Computed values

formula	space group	system	functional	result
Ga₄AlInN₆	Cmmm	+0.8% uniaxial strain along [001]	HISS	calculated bandgap energy 2.09 eV
LiGaSe2	P-4m2	-	SevenNet-0 (machine-learned potential)	single-crystal elastic constant C44 17.85 GPa; polycrystalline Poisson's ratio ν (Hill average) 0.299; polycrystalline P-wave velocity 3.676 km s⁻¹; isotropic aggregate VS 1.967 km s⁻¹; elastic-constant Debye temperature TD 226.7 K